Calculated properties

- Ba₂CaTi₃O₉ in Amm2, #38, ε_biax = +0.75% in the (001) plane: PBEsol effective mass of electrons 0.80 m₀
- PbCaTiSnO₆ in I4̄, #82: revPBE effective mass of electrons 0.58 m₀
- ordered In₀.₂Ga₀.₄Al₀.₄P in R3m, #160, ε_biax = +3% in the (112̄0) plane: PBEsol effective mass of electrons 0.11 m₀
- SnGeO4 in I41/a: revTPSS effective mass of electrons 0.15 m₀
- BaSr₂Zr₃O₉ in P4/mmm, #123: PBEsol effective mass of electrons 0.49 m₀
- 3R-MoSSe in R3m, #160, ε_biax = +2% in the (0001) plane: PBE (remark: doubtful) effective mass of electrons 0.71 m₀
- magnesium metagermanate in C2/m, #12, uniaxial strain ∥ [100]: +1.5%: WC effective mass of electrons 0.34 m₀
- LiBGeO₄ in I4̄, #82, ε_biax = -2.4% in the (001) plane: r2SCAN+D3(BJ) effective mass of electrons 0.58 m₀
- SnSi3C4 in P-43m, -0.5% biaxial strain in the (111) plane: GFN1-xTB (tight binding) effective mass of electrons 0.51 m₀
- Mg4Zn3O7 in R-3m, +3% uniaxial strain along [1-100]: PBEsol effective mass of electrons 0.33 m₀
- ordered Si₀.₂₅Ge₀.₇₅O₂ in C2, #5, uniaxial strain ∥ [010]: +1%: GLLB-SC effective mass of electrons 0.56 m₀
- Hf₂ZrSe₆, two-dimensional crystal, both in-plane lattice constants changed by +3%: PBE effective mass of electrons 0.39 m₀